Computed values

[r2SCAN on HSE06 geometries] alpha-gallium nitride, point defect Si_N, charge 0, spin 1/2, about C1 symmetry: total spin population on the Ga atoms = 0.23 electrons, total spin population on the N atoms = 0.39 electrons, total spin population on the Si atoms = 0.39 electrons
[HSE06] β-gallium oxide (space group C2/m), N_O–N_O center, charge -1, spin 1/2, on the O site with 3 Ga at a mean 1.87 Å and the O site with 3 Ga at a mean 1.87 Å, about C2h symmetry (remark: this charge is never the stable one): total spin population on the Ga atoms = -0.01 electrons, total spin population on the N atoms = 0.97 electrons, total spin population on the O atoms = 0.04 electrons
[DD-PBE0 on HSE06 geometries] IGZO (InGaZnO4) (space group P2/m), O_i–Si_Ga center, Ga and Zn ordered in rows, charge 0, spin 1/2, about C1 symmetry (remark: this charge is never the stable one): total spin population on the Ga atoms = 0.00 electrons, total spin population on the In atoms = 0.00 electrons, total spin population on the O atoms = 1.01 electrons, total spin population on the Si atoms = -0.01 electrons, total spin population on the Zn atoms = 0.01 electrons